Calculated properties

triclinic C23H25NO4 (space group #2), under an applied pressure of 2 GPa by HSE06+D3(BJ) (remark: doubtful: the cell isn't fully relaxed; without LO-TO splitting) -> highest zone-center phonon frequency 3291 cm-1
Nb2AgO6 (space group P-1) by PET-OMat-S (machine-learned potential) (remark: without LO-TO splitting) -> highest zone-center phonon frequency 799 cm-1
monoclinic Mn2Pt2Ni5 (space group #12) by MACE-MPA-0 (machine-learned potential) (remark: without LO-TO splitting) -> highest zone-center phonon frequency 258 cm-1
Rb2I3BrF2 (space group I4mm) by PET-MAD-S 1.6 (machine-learned potential) (remark: without LO-TO splitting) -> highest zone-center phonon frequency 290 cm-1